First-principles data

| compound | space group | functional | result |
|---|---|---|---|
| CaFe2HfO6 | R32, no. 155 | DFT (PBEsol) | unit cell dimension a 5.328 Å; c-axis length 12.41 Å; ρ 6.960 g/cm^3; average nearest-neighbor distance ⟨dNN⟩ 1.962 Å; shortest O–neighbor distance in the first coordination shell 1.884 Å; longest O–X distance (X = first-shell neighbor) 2.014 Å |
| HfPtS2Se2 | P2/m, no. 10 | PBE+D3(BJ) | heat of formation -0.86 eV per atom |